Computed values

Compound	Space group	Method	Volume per atom [Å^3/atom]
Fr2GeCl4	I4/mmm	DFT-HSE06	36.0
CNb₂Si	P6₃/mmc, hexagonal	PET-OMAD-S (machine-learned potential)	13.7